Computed values

[LAK on r2SCAN geometries] amorphous indium gallium zinc oxide with an atomic ratio of In:Ga:Zn = 10:1:1, In atom (bonded to 6 O at 2.10 to 2.33 Å), defect-free, quenched sample 5 (remark: such values missed their lab check, which had only other elements; a learned potential made the glass): QCC C_Q for In-115 = -100 MHz
[DD-r2SCAN + one-dimensional multiphonon theory with HSE06 coupling] monoclinic InGaZnO4 (#10), Mg at the Zn position adjacent to a Zn monovacancy (Mg_Zn–V_Zn), with its cations ordered, net spin 1 μB at charge +1 and 0 μB at charge 0 (remark: one charge is never the lowest (negative U); from an extrapolated curve; near or past the s-wave limit, so it only shows fast capture; such values missed their lab check badly, and real capture can be far faster): direct non-radiative multiphonon capture cross-section for holes at room temperature, defect initially in charge state 0 = 1.2e-14 cm²
[rev-vdW-DF2] atomic P on the Si-terminated TaSi2(10-12) surface, 1.0 P atoms/nm², most stable site: height of P relative to the top atomic plane of the clean surface = 0.75 Å, shortest P–Si distance = 2.24 Å, shortest P–Ta distance = 2.65 Å, Bader charge of the phosphorus atom = -1.01 e
[r2SCAN+rVV10] amorphous SiO2 with 2.1 OSiMe3 and 2.1 OH per nm², etch step (*O)3Si(OSi(CH3)3) + HCl(g) → (*O)3SiCl + Si(CH3)3(OH)(g) (HCl replacing OSi(CH3)3), at the Si that starts bonded to O at 1.59, O at 1.61, O at 1.65 and O at 1.65 Å, whose 1.59 Å bond breaks, 1.45 nm² cell (remark: one patch of a glass that a learned potential made; one site of one small amorphous model; the saddle covers only a later part of the step; charges from the smooth valence density): transition-state Bader charge q of the reacting silicon atom = 3.16 e, transition-state Bader charge q of the reacting oxygen atom = -1.49 e, transition-state Bader charge q of the reacting chlorine atom = -0.75 e, transition-state Bader charge q of the reacting hydrogen atom = 0.66 e
[PBEsol on HSE06 geometries] InP, Ge at the P position (Ge_P), charge 0, spin 1/2, about C1 symmetry, nucleus: P with 4 In at 2.56 to 2.59 Å, 4.11 Å from the atom with the most spin (remark: sensitive to the k-mesh; the isotropic part lacks core polarization; in a test radical the isotropic part was over 25% off the all-electron value): isotropic component of the phosphorus-31 hyperfine tensor = 30.8 MHz, b(³¹P) (A∥ = a + 2b) = 21.6 MHz
[DFT-HSE06] O-vacancy center plus extra F in the near-interface region of the Al2O3/Ge(001) structure, 0.4 Å into the amorphous Al2O3 from interface 1, the upper (001) face of Ge against Al2O3 (remark: one site in one model; includes a wider rearrangement of the stack; not checked against measurements): Eb (>0 bound) vs. interstitial F at 5.1 Å in a-Al2O3, EF = E_VBM(Ge) = 1.42 eV, Eb (>0 bound) vs. interstitial F at 5.1 Å in a-Al2O3, EF at Ge mid-gap = 0.76 eV
[PW6B95-D3(BJ)//ωB97X-D3(BJ)] gas-phase reaction Sb(N(CH3)2)3 + Al(CH3)3 → Sb(N(CH3)2)2(CH3) + Al(N(CH3)2)(CH3)2 (remark: not checked against measurements): heat of reaction ΔH at 298 K = -63.1 kJ mol⁻¹
[PBEsol ΔSCF on r2SCAN+rVV10 geometries] hydroxylated (0001) surface of hexagonal La2O3 with 10.0 OH groups per nm², O atom (in C2H3O2; bonded to C, and to La of the surface; accepting an H bond from O; one of 2 alike) of reacted acetic acid (split into C2H3O2 (on La) and H (on O)), coverage 0.83 per nm² (remark: its lab check passed, but had no case like this; one of several forms of this termination; the surface is metastable, as it has a lower form; other products may be lower; a little less sure, as it converged slowly): O 1s core ionization energy (relative to the vacuum level of the surface with no adsorbate, calibrated using one experimental peak) = 535.43 eV